| compound | system | method | remark | result |
|---|---|---|---|---|
| aqueous cleavage of the Zn-O bond of Zn(OH)(H2O)2-OSn(OH)3 (a cluster model of an oxide of In, Ga, Zn or Sn, such as IGZO or ITO) by HF with H3O⁺ | microsolvated by 3 additional H2O, c(preassociated etchant) = 1 mol/L, entering ligand first adds to the metal center | ωB97M-V/SMD//B3LYP-D4 | this method missed its lab check; includes the metal's uptake of water; the metal may hold too few waters; forms with a further bridge, which can be much lower, were left out | ΔEel(separated reactants → reactant complex) -240.6 kJ mol⁻¹; ΔE‡_el (separated reactants → TS1, Zn-F bond formation) -226.9 kJ mol⁻¹; relative electronic energy of IM1 with the bond uncleaved and a new non-water group on the metal center (separated reactants as zero) -245.1 kJ mol⁻¹ |
| Sb atom inserted into amorphous Ti42Si8N50 | starting positions at the largest voids, after relaxation, mean over sites | r2SCAN | not checked against measurements; a learned potential made the glass; the glass settled further at some sites | solution energy relative to bulk Sb 0.44 eV |
| substitutional P on the Si site with added H near the HfSiO4/Si(001) interface | 3.2 Å into the silicon from its upper (001) interface with HfSiO4 (interface 1) | HSE06 | one site in one model; its depth differs with its charge; this method missed its lab check | isotropic 29Si hyperfine parameter at the most spin-polarized atom in charge state +1 -61.3 MHz |
| substitutional Sc at the Ni site 0.3 Å below the Ni/Si-terminated NiSi(111) surface | lattice constants ordered b < a < c, scandium displaced from the site upon relaxation | RPBE on rescaled rev-vdW-DF2 geometries | the same calculation in rev-vdW-DF2 missed its lab check on pure metals; a host atom moved far off its site | E_sub (Sc from Sc(s), Ni to FM Ni(s)) -0.21 eV |